DFT results

Q: What does r2SCAN give for LuAsTe in Pnma?
A: The total magnetic moment per atom is 0.00 μB per atom.

Q: What does r2SCAN give for CoBa₃O₄ in R-3c?
A: The total magnetic moment per atom is 0.38 μB per atom.

Q: What does PBE give for Au₃NdLa₂Te₃ in P-62m (remark: 4f moments left out)?
A: The total magnetic moment per atom is 0.00 μB per atom.

Q: What does HSE06 give for AlRbF₄ in P4/mmm?
A: The total magnetic moment per atom is 0.00 μB per atom.

Q: What does r²SCAN+U+rVV10 give for Ti₂CsCl₇ in I4₁/amd?
A: The total magnetic moment per atom is 0.00 μB per atom.

Task: estimate the r²SCAN+U result for IrNiK₂O₆ in C2/c.
Answer: total magnetic moment per atom 0.00 μB per atom

Task: estimate the r²SCAN+U result for Cr₂MnLi₃O₆ in P-1.
Answer: total magnetic moment per atom 0.00 μB per atom

Q: What does r2SCAN give for Cr₂BeS₄ in Imma (remark: the magnetic order is undecided)?
A: The total magnetic moment per atom is 0.00 μB per atom.

Q: What does r2SCAN give for Na3NiCo2O6 in C2/m (remark: the magnetic order is undecided)?
A: The total magnetic moment per atom is 0.00 μB per atom.

Q: What does r²SCAN+U give for MnBaSi₂O₆ in Fdd2?
A: The total magnetic moment per atom is 0.00 μB per atom.

Q: What does PBE give for Na2Ca2O3 in I41md?
A: The total magnetic moment per atom is 0.00 μB per atom.

Task: estimate the HSEsol result for Tl2CdSiSe4 in I-42m.
Answer: total magnetic moment per atom 0.00 μB per atom

Q: What does r²SCAN+rVV10 give for HgAs₂ in C2/m?
A: The total magnetic moment per atom is 0.00 μB per atom.

Task: estimate the PBE result for NiCaC₂ in P4₁.
Answer: total magnetic moment per atom 0.00 μB per atom

Q: What does r2SCAN give for Ru₄V₂LiAs in P4/mmm?
A: The total magnetic moment per atom is 0.00 μB per atom.

Task: estimate the r²SCAN+U result for FePbF₅ in C2/c.
Answer: total magnetic moment per atom 0.00 μB per atom